Simulation summary

crystal; space group; system; method; volume [Å³ per atom]
tetragonal HfZrO4; P-4m2; +0.8% (110) biaxial strain; GGA-PBE; 12
cubic LiAg2P; Fm-3m; -; SevenNet-l3i5 (machine-learned potential); 16